Relaxed structures from a DFT study of the ligand transfer F* + CCl4 → Cl* + CFCl3, which hands Cl to a top Al atom (originally bonded to 2 O and 2 F) on fluorinated α-Al2O3(0001), with 10.2 F per nm²

They can include metastable forms and reference structures, such as a clean host or a free molecule. Learned potentials proposed many of the starting structures, and made any amorphous part.

A slab (Al56CCl4F28O70), relaxed in r2SCAN+rVV10 with the first 42 atoms held:
159
Lattice="12.5758 0 0 -6.2879 10.891 0 0 0 27.5" pbc="T T F"
F 8.126 1.446 6.001
F 3.639 3.002 6.001
F -0.848 4.56 6
F 7.23 6.113 6.001
F 2.74 7.672 6
F -1.755 9.225 6
F 6.331 10.783 6
Al 0.031 0.167 7.603
Al 8.114 1.724 7.604
Al 3.624 3.28 7.603
Al -0.867 4.836 7.604
Al 7.217 6.391 7.604
Al 2.726 7.947 7.604
Al -1.766 9.503 7.603
F 8.436 0.029 8.319
F 3.944 1.584 8.319
F -0.547 3.14 8.318
F 7.538 4.697 8.318
F 3.046 6.253 8.318
F -1.445 7.808 8.318
F 6.639 9.364 8.318
O 11.106 0.622 8.385
O 1.325 1.072 8.357
O 6.614 2.178 8.385
O 9.409 2.628 8.357
O 2.123 3.734 8.385
O 4.918 4.184 8.357
O -2.368 5.29 8.385
O 0.427 5.74 8.357
O 5.716 6.846 8.385
O -4.065 7.295 8.357
O 1.225 8.402 8.385
O 4.02 8.852 8.357
O -3.267 9.957 8.384
O -0.472 10.407 8.357
Al 5.508 1.033 9.221
Al 1.017 2.589 9.221
Al 9.102 4.145 9.221
Al 4.61 5.701 9.221
Al 0.118 7.257 9.221
Al -4.372 8.813 9.221
Al 3.712 10.369 9.221
Al 2.662 0.47 9.543
Al 10.747 2.026 9.541
Al 6.255 3.581 9.544
Al 1.765 5.137 9.543
Al -2.728 6.693 9.543
Al 5.357 8.249 9.542
Al 0.866 9.805 9.542
O 4.288 0.111 10.468
O 6.812 0.527 10.488
O 9.61 0.901 10.465
O -0.202 1.667 10.467
O 2.322 2.083 10.491
O 5.118 2.456 10.47
O 7.882 3.222 10.468
O 10.407 3.638 10.487
O 0.629 4.012 10.467
O 3.392 4.775 10.471
O 5.915 5.192 10.489
O 8.711 5.567 10.468
O -1.101 6.333 10.467
O 1.423 6.75 10.486
O 4.221 7.122 10.465
O 6.984 7.889 10.467
O -3.068 8.305 10.487
O -0.272 8.679 10.466
O 2.491 9.446 10.464
O 5.017 9.861 10.485
O -4.763 10.235 10.466
Al 0.014 0.01 11.294
Al 8.099 1.566 11.294
Al 3.608 3.121 11.304
Al -0.882 4.677 11.293
Al 7.199 6.234 11.298
Al 2.71 7.79 11.292
Al -1.783 9.346 11.294
Al 5.376 1.032 11.823
Al 0.888 2.586 11.821
Al 8.967 4.143 11.82
Al 4.477 5.696 11.823
Al -0.014 7.254 11.82
Al -4.508 8.809 11.821
Al 3.578 10.366 11.817
O 8.356 0.141 12.646
O 11.153 0.515 12.623
O 1.103 0.929 12.649
O 6.661 2.074 12.632
O 9.186 2.487 12.648
O -0.625 3.251 12.648
O 2.174 3.626 12.637
O -2.321 5.183 12.628
O 0.205 5.597 12.649
O 2.963 6.362 12.645
O 5.766 6.735 12.626
O 8.288 7.152 12.649
O 1.27 8.295 12.626
O 3.794 8.712 12.639
O -3.221 9.849 12.626
O -0.696 10.264 12.647
O 3.867 1.698 12.659
O 4.697 4.04 12.661
O 7.458 4.807 12.657
O -1.525 7.918 12.65
O 6.556 9.472 12.651
Al 2.727 0.57 13.58
Al 10.812 2.125 13.572
Al 6.323 3.683 13.588
Al 1.834 5.239 13.582
Al -2.662 6.794 13.578
Al 5.415 8.345 13.583
Al 0.932 9.906 13.575
Al 12.456 0.001 13.886
Al 7.967 1.562 13.889
Al 3.481 3.119 13.907
Al -1.012 4.676 13.885
Al 7.066 6.23 13.893
Al 2.578 7.788 13.883
Al -1.916 9.34 13.888
O 6.859 0.421 14.724
O 2.362 1.978 14.739
O 10.459 3.532 14.728
O 5.959 5.09 14.747
O 1.471 6.647 14.731
O -3.024 8.2 14.733
O 5.058 9.758 14.732
F 9.532 1.014 14.799
O -0.43 1.518 14.753
F 5.039 2.551 14.841
O 7.665 3.078 14.765
F 0.553 4.126 14.803
O 3.177 4.641 14.774
F 8.636 5.68 14.806
O -1.32 6.19 14.76
F 4.155 7.248 14.75
O 6.764 7.747 14.761
F -0.35 8.793 14.804
O 2.271 9.302 14.757
F -4.843 10.349 14.803
O -2.226 10.855 14.756
Al 5.362 0.847 15.526
Al 0.855 2.427 15.505
Al 8.962 3.987 15.505
Al 4.463 5.556 15.538
Al -0.029 7.099 15.515
Al -4.522 8.655 15.517
Al 3.56 10.209 15.517
F 0.805 2.695 17.111
F 8.968 4.259 17.112
F 4.414 6.098 17.075
F -0.047 7.355 17.122
F -4.536 8.928 17.121
F 3.542 10.495 17.119
F 5.394 0.916 17.15
Cl 3.468 3.261 18.071
Cl 6.343 3.799 18.179
C 4.873 3.532 19.147
Cl 4.564 4.952 20.142
Cl 5.094 2.113 20.166

A slab (Al56CCl4F28O70), relaxed in r2SCAN+rVV10 with the first 42 atoms held:
159
Lattice="12.5758 0 0 -6.2879 10.891 0 0 0 27.5" pbc="T T F"
F 8.126 1.446 6.001
F 3.639 3.002 6.001
F -0.848 4.56 6
F 7.23 6.113 6.001
F 2.74 7.672 6
F -1.755 9.225 6
F 6.331 10.783 6
Al 0.031 0.167 7.603
Al 8.114 1.724 7.604
Al 3.624 3.28 7.603
Al -0.867 4.836 7.604
Al 7.217 6.391 7.604
Al 2.726 7.947 7.604
Al -1.766 9.503 7.603
F 8.436 0.029 8.319
F 3.944 1.584 8.319
F -0.547 3.14 8.318
F 7.538 4.697 8.318
F 3.046 6.253 8.318
F -1.445 7.808 8.318
F 6.639 9.364 8.318
O 11.106 0.622 8.385
O 1.325 1.072 8.357
O 6.614 2.178 8.385
O 9.409 2.628 8.357
O 2.123 3.734 8.385
O 4.918 4.184 8.357
O -2.368 5.29 8.385
O 0.427 5.74 8.357
O 5.716 6.846 8.385
O -4.065 7.295 8.357
O 1.225 8.402 8.385
O 4.02 8.852 8.357
O -3.267 9.957 8.384
O -0.472 10.407 8.357
Al 5.508 1.033 9.221
Al 1.017 2.589 9.221
Al 9.102 4.145 9.221
Al 4.61 5.701 9.221
Al 0.118 7.257 9.221
Al -4.372 8.813 9.221
Al 3.712 10.369 9.221
Al 2.664 0.471 9.543
Al 10.745 2.025 9.545
Al 6.255 3.581 9.544
Al 1.764 5.137 9.541
Al -2.728 6.692 9.544
Al 5.358 8.25 9.542
Al 0.866 9.806 9.542
O 4.29 0.107 10.467
O 6.814 0.522 10.488
O 9.608 0.899 10.471
O -0.202 1.664 10.47
O 2.321 2.083 10.486
O 5.119 2.454 10.463
O 7.883 3.223 10.467
O 10.407 3.636 10.487
O 0.626 4.011 10.466
O 3.386 4.783 10.459
O 5.917 5.197 10.481
O 8.712 5.567 10.469
O -1.101 6.331 10.468
O 1.422 6.749 10.489
O 4.22 7.127 10.466
O 6.985 7.889 10.468
O -3.068 8.306 10.488
O -0.271 8.678 10.466
O 2.493 9.446 10.469
O 5.018 9.862 10.489
O -4.761 10.235 10.468
Al 0.017 0.011 11.296
Al 8.093 1.567 11.303
Al 3.611 3.127 11.294
Al -0.885 4.673 11.294
Al 7.2 6.23 11.295
Al 2.708 7.79 11.294
Al -1.778 9.346 11.29
Al 5.377 1.032 11.83
Al 0.89 2.584 11.822
Al 8.958 4.138 11.827
Al 4.477 5.703 11.813
Al -0.013 7.251 11.819
Al -4.503 8.809 11.818
Al 3.578 10.368 11.821
O 11.154 0.514 12.633
O 3.861 1.693 12.635
O 6.674 2.065 12.618
O 2.171 3.624 12.632
O 4.688 4.062 12.618
O -2.324 5.176 12.63
O 2.968 6.367 12.649
O 5.762 6.744 12.627
O -1.529 7.913 12.646
O 1.273 8.292 12.627
O -3.22 9.849 12.635
O 8.357 0.137 12.661
O 1.106 0.928 12.656
O 9.187 2.485 12.655
O -0.624 3.248 12.655
O 7.448 4.801 12.66
O 0.203 5.594 12.65
O 8.288 7.151 12.651
O 3.799 8.711 12.652
O 6.564 9.475 12.654
O -0.694 10.261 12.655
Al 2.752 0.578 13.586
Al 10.808 2.125 13.579
Al 6.287 3.664 13.608
Al 1.837 5.233 13.57
Al -2.662 6.784 13.574
Al 5.425 8.353 13.572
Al 0.935 9.901 13.579
Al 12.464 0.01 13.888
Al 7.944 1.563 13.902
Al 3.506 3.114 13.891
Al -1.012 4.67 13.887
Al 7.065 6.225 13.884
Al 2.577 7.78 13.889
Al -1.918 9.329 13.879
O 2.382 1.976 14.734
F 5.081 2.664 14.669
O 10.46 3.531 14.741
O 5.962 5.109 14.744
O 1.468 6.639 14.727
O -3.023 8.19 14.735
O 5.067 9.757 14.736
O 6.864 0.413 14.758
F 9.532 1.012 14.812
O -0.421 1.521 14.769
O 7.667 3.08 14.773
F 0.546 4.12 14.822
O 3.162 4.634 14.757
F 8.635 5.681 14.812
O -1.324 6.185 14.758
F 4.136 7.234 14.825
O 6.761 7.745 14.759
F -0.342 8.761 14.782
O 2.272 9.291 14.766
F -4.84 10.347 14.819
O -2.216 10.836 14.782
Al 0.881 2.431 15.5
Al 8.957 3.989 15.508
Al 4.453 5.538 15.508
Al -0.029 7.084 15.518
Al -4.523 8.653 15.496
Al 3.561 10.21 15.505
Al 5.433 0.442 15.782
F -0.635 10.25 17.013
F 0.914 2.645 17.123
F 8.931 4.227 17.124
F 4.434 5.73 17.133
F -0.025 7.218 17.142
F -4.557 8.922 17.114
F 3.551 10.465 17.118
Cl 4.962 2.19 17.267
Cl 3.027 0.184 18.373
C 4.141 1.376 18.92
Cl 3.389 2.749 19.649
Cl 5.451 0.736 19.833

A slab (Al56ClF27O70), relaxed in r2SCAN+rVV10 with the first 42 atoms held:
154
Lattice="12.5758 0 0 -6.2879 10.891 0 0 0 27.5" pbc="T T F"
F 8.126 1.446 6.001
F 3.639 3.002 6.001
F -0.848 4.56 6
F 7.23 6.113 6.001
F 2.74 7.672 6
F -1.755 9.225 6
F 6.331 10.783 6
Al 0.031 0.167 7.603
Al 8.114 1.724 7.604
Al 3.624 3.28 7.603
Al -0.867 4.836 7.604
Al 7.217 6.391 7.604
Al 2.726 7.947 7.604
Al -1.766 9.503 7.603
F 8.436 0.029 8.319
F 3.944 1.584 8.319
F -0.547 3.14 8.318
F 7.538 4.697 8.318
F 3.046 6.253 8.318
F -1.445 7.808 8.318
F 6.639 9.364 8.318
O 11.106 0.622 8.385
O 1.325 1.072 8.357
O 6.614 2.178 8.385
O 9.409 2.628 8.357
O 2.123 3.734 8.385
O 4.918 4.184 8.357
O -2.368 5.29 8.385
O 0.427 5.74 8.357
O 5.716 6.846 8.385
O -4.065 7.295 8.357
O 1.225 8.402 8.385
O 4.02 8.852 8.357
O -3.267 9.957 8.384
O -0.472 10.407 8.357
Al 5.508 1.033 9.221
Al 1.017 2.589 9.221
Al 9.102 4.145 9.221
Al 4.61 5.701 9.221
Al 0.118 7.257 9.221
Al -4.372 8.813 9.221
Al 3.712 10.369 9.221
Al 2.662 0.47 9.542
Al 10.747 2.026 9.543
Al 6.256 3.582 9.543
Al 1.764 5.138 9.543
Al -2.727 6.693 9.542
Al 5.357 8.249 9.543
Al 0.866 9.805 9.543
O 4.289 0.11 10.467
O 6.813 0.526 10.487
O 9.61 0.9 10.467
O -0.203 1.666 10.468
O 2.322 2.082 10.487
O 5.119 2.456 10.466
O 7.882 3.223 10.468
O 10.407 3.638 10.487
O 0.627 4.012 10.466
O 3.39 4.778 10.468
O 5.915 5.194 10.488
O 8.711 5.568 10.467
O -1.101 6.333 10.468
O 1.423 6.749 10.488
O 4.22 7.123 10.467
O 6.984 7.889 10.468
O -3.068 8.305 10.488
O -0.271 8.679 10.467
O 2.492 9.445 10.468
O 5.016 9.861 10.488
O -4.762 10.235 10.467
Al 0.015 0.01 11.295
Al 8.099 1.566 11.295
Al 3.608 3.122 11.295
Al -0.884 4.678 11.296
Al 7.201 6.233 11.296
Al 2.709 7.789 11.296
Al -1.782 9.345 11.295
Al 5.376 1.03 11.82
Al 0.885 2.586 11.82
Al 8.969 4.142 11.821
Al 4.477 5.698 11.821
Al -0.015 7.253 11.821
Al -4.506 8.81 11.821
Al 3.579 10.366 11.821
O 11.153 0.515 12.628
O 1.102 0.93 12.648
O 3.864 1.696 12.648
O 6.663 2.072 12.625
O 9.187 2.486 12.649
O 2.17 3.627 12.628
O 4.695 4.042 12.648
O -2.321 5.182 12.63
O 5.763 6.738 12.63
O 1.271 8.294 12.629
O 3.796 8.709 12.65
O -3.22 9.85 12.628
O -0.695 10.264 12.646
O 8.355 0.139 12.65
O -0.626 3.252 12.652
O 7.458 4.807 12.652
O 0.204 5.597 12.65
O 2.966 6.363 12.652
O 8.288 7.153 12.65
O -1.526 7.918 12.651
O 6.558 9.474 12.651
Al 2.73 0.572 13.577
Al 10.813 2.126 13.579
Al 6.32 3.681 13.58
Al 1.829 5.237 13.581
Al -2.662 6.794 13.581
Al 5.422 8.349 13.582
Al 0.93 9.906 13.579
Al 12.458 0.006 13.89
Al 7.966 1.562 13.889
Al 3.477 3.118 13.889
Al -1.015 4.674 13.891
Al 7.069 6.229 13.891
Al 2.577 7.786 13.89
Al -1.914 9.342 13.889
O 6.854 0.423 14.73
O 2.368 1.976 14.733
O 10.452 3.532 14.735
O 5.961 5.088 14.735
O 1.468 6.645 14.734
O -3.024 8.203 14.733
O 5.06 9.757 14.734
F 9.531 1.015 14.804
O -0.423 1.522 14.761
F 5.045 2.566 14.793
O 7.661 3.077 14.761
F 0.551 4.123 14.804
O 3.17 4.632 14.762
F 8.636 5.679 14.804
O -1.321 6.19 14.762
F 4.144 7.236 14.804
O 6.763 7.746 14.762
F -0.348 8.794 14.803
O 2.27 9.302 14.761
F -4.841 10.351 14.805
O -2.217 10.861 14.756
Al 5.36 0.867 15.537
Al 0.87 2.427 15.518
Al 8.952 3.983 15.518
Al 4.461 5.539 15.518
Al -0.031 7.099 15.517
Al -4.523 8.656 15.517
Al 3.56 10.212 15.517
F 0.857 2.694 17.123
F 8.932 4.248 17.123
F 4.445 5.801 17.123
F -0.048 7.372 17.121
F -4.539 8.94 17.119
F 3.541 10.498 17.118
Cl 5.342 1.174 17.572

A slab (Al56CCl4F28O70), relaxed in r2SCAN+rVV10 with the first 42 atoms held:
159
Lattice="12.5758 0 0 -6.2879 10.891 0 0 0 27.5" pbc="T T F"
F 8.126 1.446 6.001
F 3.639 3.002 6.001
F -0.848 4.56 6
F 7.23 6.113 6.001
F 2.74 7.672 6
F -1.755 9.225 6
F 6.331 10.783 6
Al 0.031 0.167 7.603
Al 8.114 1.724 7.604
Al 3.624 3.28 7.603
Al -0.867 4.836 7.604
Al 7.217 6.391 7.604
Al 2.726 7.947 7.604
Al -1.766 9.503 7.603
F 8.436 0.029 8.319
F 3.944 1.584 8.319
F -0.547 3.14 8.318
F 7.538 4.697 8.318
F 3.046 6.253 8.318
F -1.445 7.808 8.318
F 6.639 9.364 8.318
O 11.106 0.622 8.385
O 1.325 1.072 8.357
O 6.614 2.178 8.385
O 9.409 2.628 8.357
O 2.123 3.734 8.385
O 4.918 4.184 8.357
O -2.368 5.29 8.385
O 0.427 5.74 8.357
O 5.716 6.846 8.385
O -4.065 7.295 8.357
O 1.225 8.402 8.385
O 4.02 8.852 8.357
O -3.267 9.957 8.384
O -0.472 10.407 8.357
Al 5.508 1.033 9.221
Al 1.017 2.589 9.221
Al 9.102 4.145 9.221
Al 4.61 5.701 9.221
Al 0.118 7.257 9.221
Al -4.372 8.813 9.221
Al 3.712 10.369 9.221
Al 2.663 0.47 9.542
Al 10.747 2.025 9.542
Al 6.255 3.581 9.542
Al 1.764 5.138 9.543
Al -2.727 6.693 9.542
Al 5.357 8.249 9.543
Al 0.866 9.805 9.543
O 4.289 0.109 10.468
O 6.813 0.526 10.487
O 9.61 0.899 10.467
O -0.202 1.666 10.467
O 2.321 2.082 10.487
O 5.118 2.456 10.466
O 7.881 3.222 10.465
O 10.407 3.637 10.485
O 0.627 4.012 10.466
O 3.39 4.779 10.468
O 5.914 5.194 10.487
O 8.711 5.568 10.465
O -1.1 6.334 10.467
O 1.424 6.751 10.49
O 4.22 7.123 10.469
O 6.984 7.889 10.467
O -3.067 8.306 10.488
O -0.269 8.679 10.468
O 2.492 9.444 10.47
O 5.016 9.86 10.488
O -4.762 10.235 10.466
Al 0.014 0.01 11.295
Al 8.099 1.566 11.294
Al 3.607 3.122 11.294
Al -0.884 4.678 11.293
Al 7.201 6.233 11.293
Al 2.71 7.789 11.302
Al -1.781 9.345 11.297
Al 5.375 1.029 11.821
Al 0.884 2.586 11.821
Al 8.968 4.141 11.818
Al 4.476 5.699 11.821
Al -0.012 7.255 11.822
Al -4.504 8.81 11.819
Al 3.578 10.365 11.822
O 11.154 0.513 12.626
O 1.103 0.929 12.648
O 3.862 1.695 12.647
O 6.662 2.071 12.625
O 9.185 2.486 12.643
O -0.629 3.249 12.65
O 2.169 3.628 12.629
O 4.693 4.043 12.646
O 7.456 4.807 12.648
O -2.322 5.181 12.622
O 0.205 5.597 12.648
O 5.762 6.739 12.628
O 8.288 7.153 12.647
O 1.272 8.296 12.639
O 6.562 9.474 12.649
O -3.218 9.85 12.629
O 8.353 0.138 12.652
O 2.966 6.365 12.658
O -1.523 7.92 12.651
O 3.796 8.709 12.654
O -0.693 10.264 12.651
Al 2.73 0.57 13.579
Al 10.808 2.123 13.58
Al 6.319 3.68 13.577
Al 1.827 5.239 13.583
Al -2.662 6.793 13.575
Al 5.426 8.35 13.577
Al 0.932 9.908 13.588
Al 12.461 0.006 13.889
Al 7.964 1.564 13.888
Al 3.474 3.117 13.888
Al -1.018 4.67 13.884
Al 7.07 6.229 13.887
Al 2.578 7.789 13.903
Al -1.912 9.342 13.892
O 6.855 0.426 14.738
O 2.367 1.976 14.732
O 10.45 3.532 14.732
O 5.961 5.088 14.729
O -1.327 6.186 14.747
O 1.465 6.646 14.742
O -3.021 8.2 14.733
O 5.067 9.752 14.731
F 9.536 1.021 14.776
O -0.422 1.521 14.76
F 5.046 2.57 14.784
O 7.661 3.08 14.759
F 0.549 4.124 14.802
O 3.167 4.632 14.763
F 8.634 5.682 14.8
F 4.141 7.23 14.819
O 6.764 7.743 14.761
F -0.346 8.79 14.814
O 2.279 9.309 14.776
F -4.837 10.346 14.803
O -2.215 10.86 14.759
Al 5.357 0.875 15.538
Al 0.868 2.428 15.517
Al 8.951 3.986 15.516
Al 4.463 5.534 15.513
Al -0.043 7.088 15.515
Al -4.521 8.65 15.517
Al 3.576 10.222 15.519
F 0.857 2.705 17.121
F 8.93 4.282 17.116
F 4.477 5.764 17.127
F -0.15 7.292 17.125
F -4.54 8.925 17.121
F 3.651 10.657 17.086
Cl 5.291 1.236 17.565
F 1.142 9.685 18.021
Cl 2.825 7.805 18.327
C 1.739 9.029 19.035
Cl 0.5 8.257 20.017
Cl 2.653 10.185 19.997
